Computed values

compound, space group, case, method, 4ph scattering rate Γ_4ph normalised by the total rate for heat-carrying modes at 600 K (BTE with r2SCAN force constants) [%], "κ-weighted median phonon MFP (r2SCAN, BTE, 600 K) [nm]"
Cr₂SiO₅, #141, temperature: 600, r2SCAN, 10.7, 24.9